DFT results

* rhombohedral CaBi2SeS3 [R3m]: PET-MAD, harmonic (on a structure that the potential relaxed and DFT didn't) lowest Γ-point optical phonon frequency from a machine-learned potential (negative if imaginary) 30 1/cm, MLIP highest zone-center phonon frequency without the non-analytical correction 271 1/cm, lowest phonon frequency at cell-doubling wavevectors from a machine-learning potential (negative if imaginary) 14 1/cm, largest imaginary phonon frequency from a machine-learning potential (given as negative, 0 if none) 0 1/cm, highest phonon frequency from a machine-learned interatomic potential 289 1/cm, mean phonon frequency ⟨ω⟩ (MLIP) 146 1/cm
* Cs2BaO4 [I-42d]: PET-MAD, harmonic (on a structure that the potential relaxed and DFT didn't) lowest Γ-point optical phonon frequency from a machine-learned potential (negative if imaginary) 24 1/cm, MLIP highest zone-center phonon frequency without the non-analytical correction 858 1/cm, lowest phonon frequency at cell-doubling wavevectors from a machine-learning potential (negative if imaginary) -27 1/cm, largest imaginary phonon frequency from a machine-learning potential (given as negative, 0 if none) -27 1/cm, highest phonon frequency from a machine-learned interatomic potential 859 1/cm
* rhombohedral Ba3Ir2O9 (barium iridium oxide) [R-3m]: PET-OMat, harmonic, on a structure that the potential relaxed and DFT didn't lowest Γ-point optical phonon frequency from a machine-learned potential (negative if imaginary) -37 1/cm, MLIP highest zone-center phonon frequency without the non-analytical correction 711 1/cm, lowest phonon frequency at cell-doubling wavevectors from a machine-learning potential (negative if imaginary) -9 1/cm, largest imaginary phonon frequency from a machine-learning potential (given as negative, 0 if none) -37 1/cm, highest phonon frequency from a machine-learned interatomic potential 714 1/cm
* tetragonal Cs6Te2BrCl [P4mm]: a learned potential, harmonic, on a structure that the potential relaxed and DFT didn't lowest Γ-point optical phonon frequency from a machine-learned potential (negative if imaginary) 22 1/cm, MLIP highest zone-center phonon frequency without the non-analytical correction 111 1/cm, lowest phonon frequency at cell-doubling wavevectors from a machine-learning potential (negative if imaginary) 11 1/cm, largest imaginary phonon frequency from a machine-learning potential (given as negative, 0 if none) 0 1/cm, highest phonon frequency from a machine-learned interatomic potential 123 1/cm, mean phonon frequency ⟨ω⟩ (MLIP) 63 1/cm
* Sr2Sb2O2S3 [C2]: a learned potential, harmonic, on a structure that the potential relaxed and DFT didn't lowest Γ-point optical phonon frequency from a machine-learned potential (negative if imaginary) 66 1/cm, MLIP highest zone-center phonon frequency without the non-analytical correction 649 1/cm, lowest phonon frequency at cell-doubling wavevectors from a machine-learning potential (negative if imaginary) 27 1/cm, largest imaginary phonon frequency from a machine-learning potential (given as negative, 0 if none) 0 1/cm, highest phonon frequency from a machine-learned interatomic potential 656 1/cm, mean phonon frequency ⟨ω⟩ (MLIP) 213 1/cm
* orthorhombic BaSrSnO4 (barium strontium tin oxide) [Cmcm]: a learned potential, harmonic, on a structure that the potential relaxed and DFT didn't lowest Γ-point optical phonon frequency from a machine-learned potential (negative if imaginary) -40 1/cm, MLIP highest zone-center phonon frequency without the non-analytical correction 785 1/cm, lowest phonon frequency at cell-doubling wavevectors from a machine-learning potential (negative if imaginary) -63 1/cm, largest imaginary phonon frequency from a machine-learning potential (given as negative, 0 if none) -63 1/cm, highest phonon frequency from a machine-learned interatomic potential 786 1/cm
* hexagonal Ba3CaMn3O9 (barium calcium manganese oxide) [P-6m2]: PET-OMat, harmonic, on a structure that the potential relaxed and DFT didn't lowest Γ-point optical phonon frequency from a machine-learned potential (negative if imaginary) 70 1/cm, MLIP highest zone-center phonon frequency without the non-analytical correction 646 1/cm, lowest phonon frequency at cell-doubling wavevectors from a machine-learning potential (negative if imaginary) 19 1/cm, largest imaginary phonon frequency from a machine-learning potential (given as negative, 0 if none) 0 1/cm, highest phonon frequency from a machine-learned interatomic potential 646 1/cm, mean phonon frequency ⟨ω⟩ (MLIP) 287 1/cm
* tetragonal RbNaCdTe2 (rubidium sodium cadmium telluride) [I-4m2], element: Rb: a learned potential, harmonic, on a structure that the potential relaxed and DFT didn't lowest Γ-point optical phonon frequency from a machine-learned potential (negative if imaginary) 49 1/cm, MLIP highest zone-center phonon frequency without the non-analytical correction 218 1/cm, lowest phonon frequency at cell-doubling wavevectors from a machine-learning potential (negative if imaginary) 17 1/cm, largest imaginary phonon frequency from a machine-learning potential (given as negative, 0 if none) 0 1/cm, highest phonon frequency from a machine-learned interatomic potential 225 1/cm, mean phonon frequency ⟨ω⟩ (MLIP) 102 1/cm
* monoclinic Sr2CaAs2 (strontium calcium arsenide) [P21/m]: a learned potential, harmonic, on a structure that the potential relaxed and DFT didn't lowest Γ-point optical phonon frequency from a machine-learned potential (negative if imaginary) 65 1/cm, MLIP highest zone-center phonon frequency without the non-analytical correction 222 1/cm, lowest phonon frequency at cell-doubling wavevectors from a machine-learning potential (negative if imaginary) -8 1/cm, highest phonon frequency from a machine-learned interatomic potential 236 1/cm
* rhombohedral Gd8O5N4H2 [R3m]: a learned potential, harmonic, on a structure that the potential relaxed and DFT didn't lowest Γ-point optical phonon frequency from a machine-learned potential (negative if imaginary) 41 1/cm, MLIP highest zone-center phonon frequency without the non-analytical correction 1167 1/cm, lowest phonon frequency at cell-doubling wavevectors from a machine-learning potential (negative if imaginary) 21 1/cm, largest imaginary phonon frequency from a machine-learning potential (given as negative, 0 if none) 0 1/cm, highest phonon frequency from a machine-learned interatomic potential 1208 1/cm, mean phonon frequency ⟨ω⟩ (MLIP) 360 1/cm
* hexagonal NaBaP (sodium barium phosphide) [P63/mmc], element: Ba: a learned potential, harmonic, on a structure that the potential relaxed and DFT didn't lowest Γ-point optical phonon frequency from a machine-learned potential (negative if imaginary) -34 1/cm, MLIP highest zone-center phonon frequency without the non-analytical correction 266 1/cm, lowest phonon frequency at cell-doubling wavevectors from a machine-learning potential (negative if imaginary) -43 1/cm, largest imaginary phonon frequency from a machine-learning potential (given as negative, 0 if none) -43 1/cm, highest phonon frequency from a machine-learned interatomic potential 304 1/cm
* trigonal NaTi2Se3 (sodium titanium selenide) [P-3m1]: a learned potential, harmonic, on a structure that the potential relaxed and DFT didn't lowest Γ-point optical phonon frequency from a machine-learned potential (negative if imaginary) 97 1/cm, MLIP highest zone-center phonon frequency without the non-analytical correction 272 1/cm, lowest phonon frequency at cell-doubling wavevectors from a machine-learning potential (negative if imaginary) -104 1/cm, largest imaginary phonon frequency from a machine-learning potential (given as negative, 0 if none) -104 1/cm, highest phonon frequency from a machine-learned interatomic potential 282 1/cm
* cubic tetracalcium trialuminate (Ca4Al6O13) [I-43m]: a learned potential, harmonic, on a structure that the potential relaxed and DFT didn't lowest Γ-point optical phonon frequency from a machine-learned potential (negative if imaginary) 66 1/cm, MLIP highest zone-center phonon frequency without the non-analytical correction 881 1/cm, lowest phonon frequency at cell-doubling wavevectors from a machine-learning potential (negative if imaginary) 77 1/cm, largest imaginary phonon frequency from a machine-learning potential (given as negative, 0 if none) 0 1/cm, highest phonon frequency from a machine-learned interatomic potential 924 1/cm, mean phonon frequency ⟨ω⟩ (MLIP) 437 1/cm
* dolomite-type barium titanium borate: a learned potential, harmonic, on a structure that the potential relaxed and DFT didn't lowest Γ-point optical phonon frequency from a machine-learned potential (negative if imaginary) 91 1/cm, MLIP highest zone-center phonon frequency without the non-analytical correction 1238 1/cm, lowest phonon frequency at cell-doubling wavevectors from a machine-learning potential (negative if imaginary) 36 1/cm, largest imaginary phonon frequency from a machine-learning potential (given as negative, 0 if none) 0 1/cm, highest phonon frequency from a machine-learned interatomic potential 1441 1/cm, mean phonon frequency ⟨ω⟩ (MLIP) 515 1/cm
* monoclinic Ba2Ta4Se5S3 [Cm]: PET-MAD, harmonic, on a structure that the potential relaxed and DFT didn't lowest Γ-point optical phonon frequency from a machine-learned potential (negative if imaginary) 50 1/cm, MLIP highest zone-center phonon frequency without the non-analytical correction 366 1/cm, lowest phonon frequency at cell-doubling wavevectors from a machine-learning potential (negative if imaginary) 20 1/cm, largest imaginary phonon frequency from a machine-learning potential (given as negative, 0 if none) 0 1/cm, highest phonon frequency from a machine-learned interatomic potential 366 1/cm, mean phonon frequency ⟨ω⟩ (MLIP) 175 1/cm
* trigonal NaScP2Se6 [P-31c]: a learned potential, harmonic, on a structure that the potential relaxed and DFT didn't lowest Γ-point optical phonon frequency from a machine-learned potential (negative if imaginary) 26 1/cm, MLIP highest zone-center phonon frequency without the non-analytical correction 518 1/cm, lowest phonon frequency at cell-doubling wavevectors from a machine-learning potential (negative if imaginary) 18 1/cm, largest imaginary phonon frequency from a machine-learning potential (given as negative, 0 if none) 0 1/cm, highest phonon frequency from a machine-learned interatomic potential 518 1/cm, mean phonon frequency ⟨ω⟩ (MLIP) 202 1/cm
* tetragonal BaMg2As2 (barium magnesium arsenide) [I4/mmm], element: Ba: a learned potential, harmonic, on a structure that the potential relaxed and DFT didn't lowest Γ-point optical phonon frequency from a machine-learned potential (negative if imaginary) 62 1/cm, MLIP highest zone-center phonon frequency without the non-analytical correction 313 1/cm, lowest phonon frequency at cell-doubling wavevectors from a machine-learning potential (negative if imaginary) 40 1/cm, largest imaginary phonon frequency from a machine-learning potential (given as negative, 0 if none) 0 1/cm, highest phonon frequency from a machine-learned interatomic potential 364 1/cm, mean phonon frequency ⟨ω⟩ (MLIP) 171 1/cm
* monoclinic beryllium sulfate (BeSO4) [Pc]: a learned potential, harmonic, on a structure that the potential relaxed and DFT didn't lowest Γ-point optical phonon frequency from a machine-learned potential (negative if imaginary) 132 1/cm, MLIP highest zone-center phonon frequency without the non-analytical correction 1282 1/cm, lowest phonon frequency at cell-doubling wavevectors from a machine-learning potential (negative if imaginary) 60 1/cm, largest imaginary phonon frequency from a machine-learning potential (given as negative, 0 if none) 0 1/cm, highest phonon frequency from a machine-learned interatomic potential 1322 1/cm, mean phonon frequency ⟨ω⟩ (MLIP) 612 1/cm
* Ba3Fe4MoO12 [C2]: PET-OMat, harmonic, on a structure that the potential relaxed and DFT didn't lowest Γ-point optical phonon frequency from a machine-learned potential (negative if imaginary) 44 1/cm, MLIP highest zone-center phonon frequency without the non-analytical correction 823 1/cm, lowest phonon frequency at cell-doubling wavevectors from a machine-learning potential (negative if imaginary) 23 1/cm, largest imaginary phonon frequency from a machine-learning potential (given as negative, 0 if none) 0 1/cm, highest phonon frequency from a machine-learned interatomic potential 825 1/cm, mean phonon frequency ⟨ω⟩ (MLIP) 302 1/cm
* triclinic MgMnSbF7 [P1]: PET-OMat, harmonic (on a structure that the potential relaxed and DFT didn't) lowest Γ-point optical phonon frequency from a machine-learned potential (negative if imaginary) 66 1/cm, MLIP highest zone-center phonon frequency without the non-analytical correction 543 1/cm, lowest phonon frequency at cell-doubling wavevectors from a machine-learning potential (negative if imaginary) 24 1/cm, largest imaginary phonon frequency from a machine-learning potential (given as negative, 0 if none) 0 1/cm, highest phonon frequency from a machine-learned interatomic potential 571 1/cm, mean phonon frequency ⟨ω⟩ (MLIP) 251 1/cm
* tetragonal intermetallic PrMg2Zn4 [I4/mmm]: PET-OMat, harmonic (on a structure that the potential relaxed and DFT didn't) lowest Γ-point optical phonon frequency from a machine-learned potential (negative if imaginary) 71 1/cm, MLIP highest zone-center phonon frequency without the non-analytical correction 361 1/cm, lowest phonon frequency at cell-doubling wavevectors from a machine-learning potential (negative if imaginary) -32 1/cm, largest imaginary phonon frequency from a machine-learning potential (given as negative, 0 if none) -32 1/cm, highest phonon frequency from a machine-learned interatomic potential 361 1/cm
* ZrOTe [P4/nmm]: PET-OMat, harmonic (on a structure that the potential relaxed and DFT didn't) lowest Γ-point optical phonon frequency from a machine-learned potential (negative if imaginary) 69 1/cm, MLIP highest zone-center phonon frequency without the non-analytical correction 515 1/cm, lowest phonon frequency at cell-doubling wavevectors from a machine-learning potential (negative if imaginary) 21 1/cm, largest imaginary phonon frequency from a machine-learning potential (given as negative, 0 if none) 0 1/cm, highest phonon frequency from a machine-learned interatomic potential 555 1/cm, mean phonon frequency ⟨ω⟩ (MLIP) 225 1/cm
* NaNi2BeAs [I4/mmm]: PET-OMat, harmonic (on a structure that the potential relaxed and DFT didn't) lowest Γ-point optical phonon frequency from a machine-learned potential (negative if imaginary) 93 1/cm, MLIP highest zone-center phonon frequency without the non-analytical correction 462 1/cm, lowest phonon frequency at cell-doubling wavevectors from a machine-learning potential (negative if imaginary) 31 1/cm, largest imaginary phonon frequency from a machine-learning potential (given as negative, 0 if none) 0 1/cm, highest phonon frequency from a machine-learned interatomic potential 462 1/cm, mean phonon frequency ⟨ω⟩ (MLIP) 228 1/cm
* monoclinic C2H5SCl [P21]: PET-MAD, harmonic (on a structure that the potential relaxed and DFT didn't) lowest Γ-point optical phonon frequency from a machine-learned potential (negative if imaginary) -32 1/cm, MLIP highest zone-center phonon frequency without the non-analytical correction 3135 1/cm, lowest phonon frequency at cell-doubling wavevectors from a machine-learning potential (negative if imaginary) -42 1/cm, largest imaginary phonon frequency from a machine-learning potential (given as negative, 0 if none) -42 1/cm, highest phonon frequency from a machine-learned interatomic potential 3135 1/cm
* monoclinic Li2Al2SeSCl4 [C2]: a learned potential, harmonic, on a structure that the potential relaxed and DFT didn't lowest Γ-point optical phonon frequency from a machine-learned potential (negative if imaginary) 74 1/cm, MLIP highest zone-center phonon frequency without the non-analytical correction 497 1/cm, lowest phonon frequency at cell-doubling wavevectors from a machine-learning potential (negative if imaginary) 34 1/cm, largest imaginary phonon frequency from a machine-learning potential (given as negative, 0 if none) 0 1/cm, highest phonon frequency from a machine-learned interatomic potential 521 1/cm, mean phonon frequency ⟨ω⟩ (MLIP) 238 1/cm
* orthorhombic CsSn2I5 (cesium tin iodide) [Cmmm], element: Cs: a learned potential, harmonic, on a structure that the potential relaxed and DFT didn't lowest Γ-point optical phonon frequency from a machine-learned potential (negative if imaginary) -60 1/cm, MLIP highest zone-center phonon frequency without the non-analytical correction 113 1/cm, lowest phonon frequency at cell-doubling wavevectors from a machine-learning potential (negative if imaginary) -61 1/cm, largest imaginary phonon frequency from a machine-learning potential (given as negative, 0 if none) -61 1/cm, highest phonon frequency from a machine-learned interatomic potential 146 1/cm
* tetragonal ferric arsenate (FeAsO4) [I41md]: a learned potential, harmonic, on a structure that the potential relaxed and DFT didn't lowest Γ-point optical phonon frequency from a machine-learned potential (negative if imaginary) 145 1/cm, MLIP highest zone-center phonon frequency without the non-analytical correction 864 1/cm, lowest phonon frequency at cell-doubling wavevectors from a machine-learning potential (negative if imaginary) 104 1/cm, largest imaginary phonon frequency from a machine-learning potential (given as negative, 0 if none) 0 1/cm, highest phonon frequency from a machine-learned interatomic potential 864 1/cm, mean phonon frequency ⟨ω⟩ (MLIP) 431 1/cm
* PCl4 [Cm]: PET-MAD, harmonic (on a structure that the potential relaxed and DFT didn't) lowest Γ-point optical phonon frequency from a machine-learned potential (negative if imaginary) -22 1/cm, MLIP highest zone-center phonon frequency without the non-analytical correction 607 1/cm, lowest phonon frequency at cell-doubling wavevectors from a machine-learning potential (negative if imaginary) -29 1/cm, largest imaginary phonon frequency from a machine-learning potential (given as negative, 0 if none) -29 1/cm, highest phonon frequency from a machine-learned interatomic potential 617 1/cm
* trigonal intermetallic Ca2Ni5Ga [P-3m1], element: Ni: PET-OMat, harmonic (on a structure that the potential relaxed and DFT didn't) lowest Γ-point optical phonon frequency from a machine-learned potential (negative if imaginary) 44 1/cm, MLIP highest zone-center phonon frequency without the non-analytical correction 283 1/cm, lowest phonon frequency at cell-doubling wavevectors from a machine-learning potential (negative if imaginary) 29 1/cm, largest imaginary phonon frequency from a machine-learning potential (given as negative, 0 if none) 0 1/cm, highest phonon frequency from a machine-learned interatomic potential 312 1/cm, mean phonon frequency ⟨ω⟩ (MLIP) 169 1/cm
* trigonal cadmium pyrovanadate (Cd2V2O7) [P-31m]: a learned potential, harmonic, on a structure that the potential relaxed and DFT didn't lowest Γ-point optical phonon frequency from a machine-learned potential (negative if imaginary) 52 1/cm, MLIP highest zone-center phonon frequency without the non-analytical correction 926 1/cm, lowest phonon frequency at cell-doubling wavevectors from a machine-learning potential (negative if imaginary) 27 1/cm, largest imaginary phonon frequency from a machine-learning potential (given as negative, 0 if none) 0 1/cm, highest phonon frequency from a machine-learned interatomic potential 1050 1/cm, mean phonon frequency ⟨ω⟩ (MLIP) 365 1/cm
* rhombohedral Cu3ScSe3 (copper scandium selenide) [R-3]: a learned potential, harmonic, on a structure that the potential relaxed and DFT didn't lowest Γ-point optical phonon frequency from a machine-learned potential (negative if imaginary) 63 1/cm, MLIP highest zone-center phonon frequency without the non-analytical correction 235 1/cm, lowest phonon frequency at cell-doubling wavevectors from a machine-learning potential (negative if imaginary) 47 1/cm, largest imaginary phonon frequency from a machine-learning potential (given as negative, 0 if none) 0 1/cm, highest phonon frequency from a machine-learned interatomic potential 297 1/cm, mean phonon frequency ⟨ω⟩ (MLIP) 141 1/cm
* tetragonal calcium thioaluminate (CaAl2S4) [I-4]: PET-MAD, harmonic (on a structure that the potential relaxed and DFT didn't) lowest Γ-point optical phonon frequency from a machine-learned potential (negative if imaginary) 99 1/cm, MLIP highest zone-center phonon frequency without the non-analytical correction 469 1/cm, lowest phonon frequency at cell-doubling wavevectors from a machine-learning potential (negative if imaginary) -42 1/cm, largest imaginary phonon frequency from a machine-learning potential (given as negative, 0 if none) -48 1/cm, highest phonon frequency from a machine-learned interatomic potential 529 1/cm